compound  space group  system  theory  volume [Å³/atom]
ordered Al0.5Ga0.5P  P-4m2, no. 115  -0.75% [110] uniaxial strain  DFT-LDA  20
ordered PbS0.2Se0.8  Immm, no. 71  -  GGA-PBE  29